DFT results

Ga2GeO4 in Ama2, (010) surface, ending in Ge over 2 O, from the bulk band edges
functional: HSE06
electron affinity: 2.50 eV

Cs₂WO₄(101) surface in Pnma, top layer O, then O, from the bulk band edges
functional: HSE06
electron affinity: 1.37 eV

HfZr₃O₈(10-2) surface in P-1, top layer 4 O, then 2 O, from the bulk band edges
functional: r2SCAN
electron affinity: 2.00 eV

Gd₃YO₆(14-50) surface in R-3, top layer O (out of GdO), then O, Gd (out of GdO) and Gd₄Y₂O₈, from the bulk band edges
functional: HSE06
electron affinity: 0.61 eV